Task: estimate the r2SCAN with spin-orbit coupling result for Ag1 In1 Te2 in I-42d, no. 122.
Answer: spin splitting at the conduction edge in r2SCAN 0.000 meV, share of the valence edge's spins on one axis in r2SCAN 50 %, spin splitting at the valence edge in r2SCAN 3 meV, split-off energy of the valence edge in r2SCAN 0.645 eV and linear coefficient of the conduction edge's spin splitting in r2SCAN 0.02 eV Å

Q: What does r2SCAN with spin-orbit coupling give for Rb3AuPb4H2 in Cm?
A: The spin splitting at the conduction edge in r2SCAN is 164 meV, the share of the valence edge's spins on one axis in r2SCAN is 81 %, the spin splitting at the valence edge in r2SCAN is 96 meV, the Rashba coefficient of the valence edge in r2SCAN is 0.82 eV Å and the valley splitting of the valence edge in r2SCAN is 0.000 meV.

Q: What does r2SCAN with spin-orbit coupling give for IrSbSe in Pmn21?
A: The spin splitting at the conduction edge in r2SCAN is 0.000 meV, the spin splitting at the valence edge in r2SCAN is 88 meV, the Rashba coefficient of the conduction edge in r2SCAN is 0.05 eV Å and the valley splitting of the valence edge in r2SCAN is 0.000 meV.

Task: estimate the r2SCAN with spin-orbit coupling result for half-Heusler LiZnAs in F-43m, no. 216.
Answer: spin splitting at the conduction edge in r2SCAN 0.000 meV, spin splitting at the valence edge in r2SCAN 0.000 meV, split-off energy of the valence edge in r2SCAN 0.280 eV, linear coefficient of the conduction edge's spin splitting in r2SCAN 0.00 eV Å and valley splitting of the valence edge in r2SCAN 0.000 meV